Simulation summary

We ran DFT (PBEsol) on diffusion of the Al vacancy along the (211) twin boundary in θ-CuAl2 (remark: not checked against measurements) and found that its E_seg relative to the same defect in bulk CuAl2 (negative = bound) is -0.64 eV.